Simulation summary

Task: estimate the r²SCAN result for HfH [P42/mmc].
Answer: E_f -0.45 eV per atom